DFT results

According to SevenNet-0 (machine-learned potential), orthorhombic HfCdCu2Se2Te2 (Fmm2) (+0.5% biaxial strain in the (001) plane) has an average volume per atom of 28.0 Å3/atom.